DFT results

| formula | space group | system | theory | remark | result | observed |
|---|---|---|---|---|---|---|
| AlGaP2 | P-4m2, tetragonal | (100) surface, 17.5 Å film | SCAN | - | E_vac − E_VBM 5.78 eV | - |
| AlGaAs2 | P3m1, trigonal | (11-20) surface, 16.0 Å film | LDA | doubtful: it includes the strain energy of another functional's geometry | surface energy per unit area 0.78 J m-2 | - |
| 1T-PtSe2 | - | ultrathin sheet, 2 layers | rev-vdW-DF2 | - | EA 4.71 eV | - |
| PtSnS2Se2 | C2/m, monoclinic | ultrathin sheet, 2 layers | PBE | - | calculated VBM–CBM gap 0.55 eV | - |
| AlSc2N3 | P-3m1, trigonal | - | PBEsol | - | calculated VBM–CBM gap 0.31 eV | - |
| GeSb2Te4 | R3m, rhombohedral | ultrathin sheet, 2 layers | HSEsol | doubtful: the step to a band edge, which was taken from another method's bands, may not hold here | WF 5.57 eV | - |
| GaNiTi | P-62m, hexagonal | (10-10) surface, 5.8 Å film | PBEsol | - | calculated VBM–CBM gap 0.00 eV | - |
| Nb2C | P-3m1, trigonal | - | PET-OMAD-S (machine-learned potential) | - | average volume per atom 13.8 Å3/atom | - |
| Mn2Sc Laves phase | - | (10-10) surface, 8.4 Å film | RPBE | doubtful | near-Fermi-level density of states (DOS, window half-width ≈ 0.2 eV) 0.911 states/eV per atom | - |
| MoSSe | - | ultrathin sheet | PBE | doubtful | E_vac − E_VBM 5.28 eV | - |
| Al2YInN4 | P-42m, tetragonal | C_N, 12.5% C | PBEsol | - | total spin magnetic moment of the cell 1 μ_B; maximum local spin moment 0.437 μ_B | - |
| Sb2Te3 | R-3m, rhombohedral | ultrathin sheet, 2 layers | PBE+D3(BJ) | - | E_vac − E_VBM 4.64 eV | - |
| CoMnP | Pnma | - | PBEsol | - | magnetization M 0.98 μB per atom | saturation moment per atom 1 μB (approximate) |
| MoTaS2Se2 | R3m, rhombohedral | V_Se (q = 0) (next to 3 Ta), 24-atom cell | optB88-vdW | - | near-Fermi-level density of states (DOS, window half-width ≈ 0.4 eV) 0.206 states/eV per atom | - |
| GaAlN2 | P3m1 | (11-20) surface, 6.3 Å film | RPBE | - | E_vac − E_VBM 5.69 eV | - |
| Sr2TiSnO6 | I4/m | (100) surface, 8.4 Å film | HSEsol | - | calculated VBM–CBM gap 3.90 eV | - |